Crystal	Symmetry	System	Theory	Remark	Result
CrMoNi8	P4/m	-	AM05	-	formation energy from the elements -0.06 eV/atom
IrMnHf2	I4/mmm	-	DFT-PBEsol	-	near-Fermi-level density of states (DOS, window half-width ≈ 0.4 eV) 0.383 states/eV per atom
Al2PtNi2Ca	Cmmm	-	GAM	-	near-Fermi-level density of states (DOS, window half-width ≈ 0.4 eV) 0.434 states/eV per atom; Hill-averaged shear modulus G_H 71.53 GPa; Young's modulus (Voigt–Reuss–Hill average) 176.7 GPa; highest Gamma-point phonon wavenumber of the calculated cell 388.9 cm^-1; mixing enthalpy with respect to P6/mmm CaNi3Al2 and P6/mmm CaPt3Al2 -35.56 meV atom⁻¹; Poisson's ratio (Voigt–Reuss–Hill average) 0.235
PtRh2W3	P4/mmm	-	DFT-PBEsol	-	calculated band gap 0.00 eV
NbAlBa2O6	P4/mmm	-	DFT-HSE06	-	calculated band gap 1.78 eV
ZnBeGeTe4	I-4	-	DFT-PBEsol	doubtful: the gap is so narrow that the bands may be inverted	harmonic mean of the directional hole effective masses 0.179 mₑ
SnGe	F-43m	-2.25% biaxial strain in the (110) plane, other dimensions held	mBEEF	-	calculated band gap 0.00 eV
Cu2Cd2SiGe	P-6m2	-	SevenNet-0 (machine-learned potential)	doubtful: it relaxed to a cell whose proportions differ from the given one's by over 8%	lowest optical-branch frequency at the BZ center (negative for an imaginary mode) -80.48 cm^-1
AlPdZr	P63/mmc	-	SCAN+rVV10	-	near-Fermi-level density of states (DOS, window half-width ≈ 0.2 eV) 0.440 states/eV per atom
RhZrHf2	P4/mmm	-	vdW-DF3-opt2	-	lowest optical-branch frequency at the BZ center (negative for an imaginary mode) 80.69 cm^-1
ZrNi2Si2	I4/mmm	-	DFT-r2SCAN	-	bulk resistivity at room temperature 12.5 micro-ohm cm
BeRbK3P2	R3m	-	DFT (LDA)	-	calculated band gap 1.15 eV